According to rev-vdW-DF2, the band of the Si-H stretch of SiH3 bonded to O (the highest in wavenumber of 3 such; one mode per cell) at the reacting site before the step O-SiH3* + H2O → O-SiH2(OH)* + H2 (earlier: SiH3(NiPr2) binds at O-H and loses NiPr2 as HNiPr2) on amorphous InGaZnO4 with 6.9 OH per nm² (1.2 nm² cell) (remark: such values missed their lab check in r2SCAN+rVV10; one small patch, and a learned potential made the glass) has a harmonic frequency of 2162 cm-1.